Within PBE, Y₂RuIn (#123) is found to have a theoretical density of 6.96 g/cc, an energy relative to competing phases of -47 meV per atom, a cohesive energy (E_coh) of 4.82 eV/atom and a DOS at the Fermi level of 0.45 per eV per atom.

Within r²SCAN+rVV10, ZrPb (#225) is found to have a theoretical density of 9.62 g/cc, a cohesive energy (E_coh) of 4.75 eV/atom and a DOS at the Fermi level of 0.25 per eV per atom.

Within r2SCAN, Li₂Ti₂ON₂ (#166) is found to have a theoretical density of 4.04 g/cc, a cohesive energy (E_coh) of 5.20 eV/atom and a DOS at the Fermi level of 0.243 per eV per atom.

Sc₂IrPd (#225) was studied in PBEsol, where its formation energy per atom equals -1.0 eV/atom.

Hf₄NiP₂Te₂ (#164) was studied in r²SCAN+rVV10, where its photon-energy span of the hyperbolic band equals 0.00 eV, its metric chroma (C*) equals 11, its color coordinate L* equals 76, its CIELAB a* equals 0.00, its b* value equals 11 and its lowest plasma energy E_p over electric-field directions equals 1.96 eV.

Within vdW-DF-cx, CsTh₂Te₆ (#71) is found to have a net spin moment of 0.0 μB/atom.

Within r2SCAN, (H₃O)PbI₃ (#146) is found to have an average volume per atom of 29 Å^3/atom.

LiNbN₂ (#194) was studied in r2SCAN, where its effective mass of electrons equals 0.56 mₑ.

K₃Ba₂Bi₃ (#121) (temperature: 300) was studied in r²SCAN+rVV10, where its relative weight of four-phonon processes in the scattering of heat-conducting phonons at 300 K (r2SCAN Boltzmann transport) equals 23 % and its r2SCAN BTE mean free path Λ_50 at 50% thermal conductivity accumulation at 300 K equals 19.2 nm.

Within r²SCAN, of the electrons alone, at long wavelengths, Zn2SeS3 (P21) is found to have a refractive index of 2.854 and an optical anisotropy Δn of 0.029.

BaNiO₂ (#63) (temperature: 300) was studied in r²SCAN+rVV10, where its lattice thermal conductivity along the most conductive direction at 300 K (BTE, r2SCAN) equals 13.11 W/mK, its κ_lat along the lowest-conductivity axis (T = 300 K, r2SCAN+rVV10) equals 3.55 W/mK, its lattice thermal conductivity anisotropy κ_max/κ_min at 300 K (dispersion-corrected r2SCAN) equals 3.7, its isotope-pure κ_ph at T = 300 K, averaged over directions (BTE, r2SCAN) equals 7.22 W/mK, its average phonon linewidth-to-frequency ratio at 300 K from the Boltzmann transport equation with r2SCAN equals 1.7 % and its r2SCAN BTE mean free path Λ_50 at 50% thermal conductivity accumulation at 300 K equals 11.2 nm.

Y₃Sc₃RuTe₂ (#189) was studied in r2SCAN, where its theoretical density equals 5.68 g/cc, its energy relative to competing phases equals -11 meV per atom, its cohesive energy (E_coh) equals 4.80 eV/atom and its DOS at the Fermi level equals 0.90 per eV per atom.